First-principles data

Calculations on an O atom (bonded to H and O, and to Si of the surface; donating an H bond to O) of intact adsorbed H2O2 on dried a-SiO2 with strained, exposed Si atoms and 1.4 free OH groups per nm² (coverage 0.69 per nm²) with r2SCAN ΔSCF on r2SCAN+rVV10 geometries (remark: not checked against measurements; one small patch, and a learned potential made the glass; the surface is metastable, as it has a lower form; less sure, as electrons probably drifted into a level that the hole pulls down) yield a core-level O 1s binding-energy shift (relative to O bonded to H and O in gaseous H2O2) of 0.77 eV and a final-state (screening) part of the O 1s shift (relative to O bonded to H and O in gaseous H2O2) of -1.77 eV. With r2SCAN, we obtain for an In atom (bonded to 5 O; 3.59 Å from the defect) at an O vacancy (charge +2; the missing O was bonded to 2 In, 1 Ga and 1 Zn; nearest metals In at 2.3 Å, In at 2.3 Å, Zn at 2.5 Å, Ga at 2.9 Å and Ga at 3.2 Å) in am-InGaZnO4 (remark: such values missed their lab check, which had only other elements; a learned potential made the glass) a quadrupole coupling C_Q of ¹¹⁵In of 265 MHz and a field-gradient asymmetry η of 0.56. With PBEsol on rescaled r2SCAN geometries, we obtain for a free-standing (001) slab, 1.17 nm thick, of AsTa in I4_1md, #109 (8 atomic layers, unlike faces with the top one Ta-terminated, 300 K, current along the less conductive in-plane <100> axis) (remark: not checked against measurements; a lower magnetic state may have been missed) a ballistic conductance per width of 5.66 G₀/nm, a ballistic conductance per cross-sectional area of 0.377 ×10¹⁵ S/m², a ratio to the bulk's ballistic conductance per area of 9.29, a ratio to the bulk's conductivity (at the same constant relaxation time) of 5.66 and a share of the ballistic conductance in the majority spin channel of 57 %. With LDA, we obtain for wurtzite ZnO with Ca on 8.33% of the cation sites ((0001) film at +2% biaxial strain, one quasi-random Zn44Ca4O48 cell) (remark: not checked against measurements) an electromechanical coupling kt² of 17.8 %.